Calculated properties

We ran r2SCAN meta-GGA on an O atom (bonded to 2 In and 1 Ga; to 2 In and 2 Ga without the defect; 1.58 Å from the defect) at interstitial H (charge -1; as a hydroxyl; nearest metals Ga at 2.4 Å, In at 2.5 Å, In at 2.6 Å, In at 2.8 Å and Ga at 3.0 Å) in amorphous InGaZnO4 of low density (4.75 g/cm³) (remark: such values missed their lab check; a learned potential made the glass; it may ionize in a larger cell; metals trap two of the electrons, and in HSE06 such forms are almost never as stable as charge +1) and found that its ¹⁷O C_Q is 4.47 MHz and its η (EFG) is 0.57.